Calculated properties

Calculations on β-Ga$_2$O$_3$ (C2/m) with substitutional H_O at a concentration of 1.6×10²¹ cm⁻³ (2.78% of O sites) (periodically repeated neutral dopants, site with 3 Ga neighbors (1 tetrahedrally coordinated), r2SCAN lattice constants of the pristine host, site symmetry m, no SOC) with TASK on r²SCAN geometries (remark: the same calculation in HSE06 missed its lab check; another form is close in energy, and other methods may prefer it) yield a calculated Δ(E$_C$ − E$_V$) of the pristine host with the same density n of jellium-compensated electrons of -0.056 eV, an optical gap widening in a charged cell of the undoped host with as many extra electrons and a uniform positive background of 1.247 eV, an electron optical effective mass (undoped host, same electron concentration, jellium background) of 0.490 m_0 and a bare free-carrier plasmon energy of the impurity-free host with the same number of added electrons in jellium of 2.11 eV.

With LAK on r²SCAN geometries, we obtain for a Ga atom (bonded to 4 O at 1.82 to 1.89 Å) in a-In–Ga–Zn–O with cation ratio In:Ga:Zn = 1:1:4 (pristine, quenched model 2) (remark: such values missed their lab check; a learned potential made the glass) a gallium-71 quadrupolar coupling C_Q of 11.8 MHz.

Calculations on the conversion of aqueous [Ga(C$_3$H$_3$O$_4$)(H$_2$O)$_5$]²⁺ to [Ga(C$_3$H$_2$O$_4$)(H$_2$O)$_4$]⁺ and H⁺ accompanied by loss of one H$_2$O (ligand, in any protonation state: malonate) with ωB97M-V/SMD//B3LYP-D4 with no outer waters and a literature proton hydration energy (remark: this method missed its lab check; the method's mean absolute error on like measurements is 4.1 log units) yield a pKa (25 °C) of -5.4 and a standard Gibbs free energy of reaction at 25 °C of -31.1 kJ/mol.

With r²SCAN+rVV10, we obtain for an O atom (in a molecule with no bond to the surface; bonded to C and Si) of intact adsorbed SiPh(OMe)3 on amorphous SiO2 with 4.1 OH per nm² (coverage 0.69 per nm²) (remark: one small patch, and a learned potential made the glass; the surface is metastable, as it has a lower form) a length of the O–C bond of 1.43 Å, a length of the O–Si bond of 1.62 Å and a perpendicular height above the outermost heavy atom of the adsorbate-free substrate of 2.5 Å.

With r²SCAN+rVV10, we obtain for HfCl4 adsorbed on a full inhibitor layer of butanethiol (bound by BuSH + OH* → C4H9S* + H2O; 4.1 per nm²) on amorphous MoO$_3$ with 4.1 OH/nm² (model of the native oxide on Mo) (surface cell area 1.46 nm²) (remark: one patch of a glass that a learned potential made) a d$_{min}$(Hf_molecule–O_surface) of 2.23 Å, a Δz of the precursor's Hf from the undisturbed layer's top heavy atom, positive above it of -1.2 Å and a q$_{Bader}$ of the adsorbed molecule of -0.05 e.

With r²SCAN+SOC + Boltzmann transport with a constant mean free path, we obtain for Ni$_9$LaSi$_2$ in I4$_1$/amd, #141 (relaxed using the r2SCAN functional) (remark: the same calculation in r2SCAN missed its lab check; so anisotropic that a polycrystal's value can lie far from the mean) a low-field Hall coefficient R$_0$ for H ∥ a at T = 295 K of 1.33 ×10⁻¹⁰ m³/C, a weak-field ordinary Hall constant at 295 K for a c-axis field (positive if hole-like) of -2.94 ×10⁻¹⁰ m³/C and a directionally averaged low-field Hall coefficient R$_0$ at T = 295 K of -0.090 ×10⁻¹⁰ m³/C.

Calculations on gaseous NbI3 (name: niobium triiodide) with ωB97M-V//ωB97X-D3(BJ) yield a ground-state spin multiplicity (2S + 1) of 3.

With RPBE on r²SCAN geometries, we obtain for diffusion of interstitial Cu in cobalt disilicide (CoSi$_2$) in Fm$\bar{3}$m, #225 (remark: not checked against measurements; a lower, disordered structure isn't counted) an activation energy for migration in three dimensions of 2.64 eV, a solution energy at the highest saddle point, relative to bulk Cu of 3.37 eV, a ΔE (true interstitial − most stable form, on a host atom's site) of 0.20 eV and a migration barrier for purely interstitial diffusion, without occupying a host lattice site of 3.79 eV.

With LAK + Landauer transport, we obtain for the Σ9 (221)[1-10] symmetric tilt grain boundary in bcc W (remark: the same calculation in r2SCAN missed its lab check) a RA product of 2.17 fΩ m², an average reflection probability R of 61.2 % and an area-normalised Landauer conductance, G/A of 0.2814 ×10¹⁵ S/m².

With HSE06-D3(BJ)//r²SCAN+rVV10, we obtain for the etch step (*Si)(*SiH)SiF2 + HF(g) + NH3(g) → (*Si)SiF3 + *SiH2 + NH3(g) (HF breaking the Si-Si chain bond, with NH3 as the proton's relay; once the site has reacted with 1 HF) on hydrogen-terminated silicon (110) with one Si-H bond per top-layer atom (cell area 1.25 nm²) (remark: not checked against measurements) a combined adsorption energy E$_{ads}$ of both molecules in the pre-reaction complex (negative if favourable) of -0.92 eV, an E(separated products) − E(separated reactants) of -0.69 eV, an energy change on forming the adsorbed products from the separated reactants of -0.89 eV and a desorption energy E$_{des}$ of the volatile product of 0.19 eV.

With B2GP-PLYP-D3(BJ)//ωB97X-D3(BJ), we obtain for gaseous AsO2I (name: iododioxoarsenic) (remark: not checked against measurements) a vertical ionization energy of 10.90 eV, a first adiabatic ionization energy of 10.94 eV and an adiabatic electron affinity of 2.98 eV.

Calculations on a Zn atom (bonded to 4 O; 3.90 Å from the defect) at an O vacancy holding one H (charge +1; as H on metal; the missing O was bonded to 2 Ga and 2 Zn; nearest metals Ga at 1.8 Å, Ga at 2.3 Å, Zn at 2.3 Å, Zn at 2.5 Å and Zn at 3.2 Å) in a-In–Ga–Zn–O with cation ratio In:Ga:Zn = 1:3:6 with r2SCAN (remark: such values missed their lab check; a learned potential made the glass) yield a ⁶⁷Zn quadrupolar coupling constant C_Q of -33.5 MHz and an EFG tensor asymmetry of 0.84.

Calculations on an O vacancy in amorphous Ga-Zn oxide (Ga:Zn = 2:1) (168-atom sample no. 7) with HSE06 + transition-state theory with r²SCAN prefactors (remark: a learned potential made the glass; not checked against measurements; corrected for the glass's own relaxation) yield a log10 diffusion coefficient (cm²/s) of the defect with charge +2 at T = 100 °C of -25.0, a log10 diffusion coefficient (cm²/s) of the defect with charge +2 at T = 200 °C of -20.0, a log10 diffusion coefficient (cm²/s) of the defect with charge +2 at T = 300 °C of -16.7 and a log10 diffusion coefficient (cm²/s) of the defect with charge +2 at T = 400 °C of -14.5.

Calculations on a Si dangling bond (backed by three N) near the interface of Si3N4 on the polar faces of Al0.25Ga0.75N (1.0 Å into the amorphous Si3N4 from interface 2, the N face, (000-1), of Al0.25Ga0.75N against Si3N4, total charge +1, reaction: Si-H + H on an anion → bare Si + H2) with HSE06 (remark: one path at one site in one model; the bonds that change differ from those named; the end is hardly a minimum; not checked against measurements) yield a barrier height for the reverse reaction of 0.02 eV and a reaction energy of 1.85 eV.

With rev-vdW-DF2, we obtain for one N dopant at a first-layer Nb lattice site of the Nb(110) slab (N does not stay on-site when relaxed) (remark: this method missed its lab check on pure metals) a reaction energy of N-for-Nb substitution by NH$_3$ gas, with 3/2 H$_2$(g) and solid Nb as by-products of -0.54 eV and an impurity segregation energy, E(this site) − E(same site type 4.6 Å deep) of -1.25 eV.

With r2SCAN, we obtain for wurtzite-type Al$_{0.67}$Sc$_{0.33}$N with boron substituted on 8.33% of the cation sites (film orientation (0001), +2% biaxial strain, single quasi-random Al$_{28}$Sc$_{16}$B$_4$N$_{48}$ supercell, mono-domain) (remark: not checked against measurements) a piezoelectric stress constant e33 of 2.81 C/m2, a piezoelectric stress constant e31 of -0.67 C/m2, a piezoelectric stress constant e15 of -0.12 C/m2 and an effective e$_{31}$ of a clamped film of -2.70 C/m2.